First-principles data

Na₂Te(111) (Fm-3m) with a Hf(0001) (P6₃/mmc) overlayer was studied in r2SCAN+rVV10 with HSE06 band edges (remark: this method failed a lab check: a barrier's change between two metals on one substrate), where its Schottky barrier to the conduction band equals 0.159 eV and its Schottky barrier to the valence band equals 2.56 eV.
Ca₃BN₃(110) (P4/mmm) with a NiGe(101) (Pnma) overlayer was studied in r2SCAN+rVV10 with HSE06 band edges (remark: this method failed a lab check: a barrier's change between two metals on one substrate), where its Schottky barrier to the conduction band equals 0.466 eV and its Schottky barrier to the valence band equals 0.825 eV.
Within r2SCAN+rVV10 with HSE06 band edges, P-3m1 TiSe2(0001) on Fm-3m AgBr(111) (remark: this method failed a lab check: a barrier's change between two metals on one substrate) is found to have a Schottky barrier to the conduction band of 1.44 eV and a Schottky barrier to the valence band of 0.503 eV.
Within r2SCAN+rVV10 with HSE06 band edges, Fm-3m Rh(100) on P4/nmm SrTiN2(001) (remark: this method failed a lab check: a barrier's change between two metals on one substrate) is found to have a Schottky barrier to the conduction band of 0.305 eV and a Schottky barrier to the valence band of 1.61 eV.
Within r2SCAN+rVV10 with HSE06 band edges, Ca₂V₂O₇(001) (P-1) with a TaS₂(0001) (P6₃/mmc) overlayer (remark: this method failed a lab check: a barrier's change between two metals on one substrate) is found to have a Schottky barrier to the conduction band of 2.85 eV and a Schottky barrier to the valence band of 1.66 eV.
Within r2SCAN+rVV10 with HSE06 band edges, P(010) (Cmce) with a Pt₃Si(10-1) (C2/m) overlayer (remark: this method failed a lab check: a barrier's change between two metals on one substrate) is found to have a Schottky barrier to the conduction band of 0.207 eV and a Schottky barrier to the valence band of 0.186 eV.
Within r2SCAN with hybrid band edges, the amorphous Ta₀.₇B₀.₃O₂.₂/GaN interface (remark: a learned potential made the glass; this method failed a lab check: barrier for electrons) is found to have a conduction band discontinuity (barrier for electrons) of 1.39 eV.
single-layer SnSe₂ supported on Os(10-10) was studied in r2SCAN+rVV10 with HSE06 band edges (remark: the sheet didn't stay whole; this method failed a lab check: a barrier's change between two contacts, against spectra), where its Schottky barrier to the conduction band equals 0.349 eV and its Schottky barrier to the valence band equals 1.09 eV.
Within r2SCAN+rVV10 with HSE06 band edges, V₂Se₉(110) (C2/c) with a WC(10-10) (P-6m2) overlayer (remark: this method failed a lab check: a barrier's change between two metals on one substrate) is found to have a Schottky barrier to the conduction band of 0.929 eV and a Schottky barrier to the valence band of 0.605 eV.
LaGaO₃(001) (Pnma) with a Mo(110) (Im-3m) overlayer was studied in r2SCAN+rVV10 with HSE06 band edges (remark: this method failed a lab check: a barrier's change between two metals on one substrate), where its Schottky barrier to the conduction band equals 1.60 eV and its Schottky barrier to the valence band equals 3.90 eV.
Within r2SCAN with HSE06 band edges, TaSi₂ deposited on AlGaSb₂(110) (remark: this method failed a lab check: a barrier's change between two contacts on one III–V crystal; this method failed a lab check: a barrier's change between two nitrides or other such compounds on Si or Ge) is found to have a Schottky barrier to the conduction band of 0.362 eV and a Schottky barrier to the valence band of 0.486 eV.
Within r2SCAN+rVV10 with HSE06 band edges, BaZrO₃(100) (Pm-3m) with an AlTi₄N₃(0001) (P6₃/mmc) overlayer (remark: this method failed a lab check: a barrier's change between two metals on one substrate) is found to have a Schottky barrier to the conduction band of 0.563 eV and a Schottky barrier to the valence band of 4.12 eV.